Relaxed structures from a DFT study of Ag on Al's site in GaAlAs2 (P-4m2)

They can include metastable forms and reference structures, such as a clean host or a free molecule. Learned potentials proposed many of the starting structures, and made any amorphous part.

The host's own cell (1 Al, 2 As and 1 Ga atoms), relaxed in HSE06 with the lattice held:
4
Lattice="4.0142 0 0 0 4.0142 0 0 0 5.6691" pbc="T T T"
Ga 0 0 0
As 0 2.007 1.422
Al 2.007 2.007 2.835
As 2.007 0 4.247

The host's own cell (1 Al, 2 As and 1 Ga atoms), relaxed in DD-RSH-CAM with the lattice held:
4
Lattice="4.0142 0 0 0 4.0142 0 0 0 5.6691" pbc="T T T"
Ga 0 0 0
As 0 2.007 1.428
Al 2.007 2.007 2.835
As 2.007 0 4.241
